Computed values

We ran r2SCAN on Ti₂VSi₆ (space group No. 21) and found that its mean interband ε2 from 800 to 2500 nm is 26.
When Zr₃Pd₂Al₇ (space group No. 166) is calculated with r2SCAN, the mean interband ε2 from 800 to 2500 nm is 30.
When BaRh₂Sn (space group No. 59) is calculated with r2SCAN, the mean interband ε2 from 800 to 2500 nm is 25.
When FeCo₂CuN (space group No. 123) is calculated with r2SCAN, the mean interband ε2 from 800 to 2500 nm is 25.
We ran r2SCAN on GdScSi (space group No. 139) and found that its mean interband ε2 from 800 to 2500 nm is 17.
We ran r2SCAN on La₂Pt₄AgGe₃ (space group No. 115) and found that its mean interband ε2 from 800 to 2500 nm is 30.
We ran r2SCAN on Ca₂PdCu₄As₃ (space group No. 115) and found that its mean interband ε2 from 800 to 2500 nm is 17.
We ran r2SCAN on Ba₂Au₇Bi (space group No. 115) and found that its mean interband ε2 from 800 to 2500 nm is 35.